DFT-HSE06 gives Al₂Ga₃AsSb₄ [Imm2] (+0.75% uniaxial deformation along [010]) a calculated smallest direct gap of 0.948 eV, an energy relative to the unstrained cell of 0.448 meV/atom and a uniaxial stress, positive in tension of 0.684 GPa.
DFT-PBEsol gives LuCaNaH₆ [P-6] (remark: without LO-TO splitting) a highest zone-center phonon of 1214 cm-1.
In the lab, SnCl2 (orthorhombic, Pnma) shows a density of 3.9 g/cm³. r²SCAN+rVV10 gives SnCl₂ [C2/m] a lattice constant a of 12.28 Å, a lattice constant b of 4.167 Å, a lattice constant c of 9.516 Å, a density of 3.882 g/cm³, a mean distance to the nearest neighbour of 2.735 Å and a β of the conventional cell of 91.65 °.
DFT-PBEsol gives Zn₃Se₂Te [C222] a shear modulus (Hill average) of 31.98 GPa, a Young's modulus (Hill average) of 82.60 GPa, a Poisson's ratio (Hill average) of 0.291, a longitudinal speed of sound in a polycrystal of 4.216 km/s and a transverse speed of sound in a polycrystal of 2.288 km/s.
MACE-MPA-0 (machine-learned potential) gives InAlO₂ [I4mm] (-1% uniaxial deformation along [110]) a volume of 15 Å³/atom.
DFT-r2SCAN predicts that B3PAsSb [Imm2] has a volume of 14 Å³/atom.
DFT-PBEsol gives Zn₂Ag₄Si₂Se₇S [P1] a mean distance from Se to its 4 nearest neighbours of 2.492 Å.
PET-OMAD-S (machine-learned potential) gives Ga₃ZrHf₅N₃ [Cm] a bulk modulus of 147 GPa.
r²SCAN+D3(BJ) predicts that solid hydrogen peroxide (HO) (remark: without LO-TO splitting) has a highest zone-center phonon of 3353 cm-1.
DD-RSH-CAM gives BeCd2ZnS4 [R3m] (-2.4% uniaxial strain along [11-20]) a calculated smallest direct gap of 2.996 eV.
DFT-PBEsol predicts that Bi₂HgF₈ [C2/m] has an electron effective mass of 1.66 m_e.
DFT-r2SCAN gives Al₂BiLaO₆ [Imm2] a volume of 11 Å³/atom.
PET-OMAD-S (machine-learned potential) predicts that BiAl₂SbO₈ [Cmmm] has a volume of 11 Å³/atom.
DFT-PBEsol predicts that Rb2MgThSe4 [P2/m] has a formation energy of -1.4 eV/atom.
DFT-PBEsol gives AlCuCo₂ [Fmmm] (remark: doubtful: it relaxed to a cell whose proportions differ from the given one's by over 8%) a magnetic moment of 0.5 μB/atom.
DFT-r2SCAN gives AgLi₂PSe₄ [I-42m] a static dielectric constant of 8.